Computed values

Pb3MgNb2O9 (space group Cmmm), gap: HSE06, wavelength: 589, thickness: 500 by an independent-particle absorption spectrum with spin-orbit coupling (PBE, with HSE06's shift) -> Abbe number with spin-orbit coupling 13.0
YRuSi (space group Pnma) by PBEsol -> energy of formation -0.85 eV per atom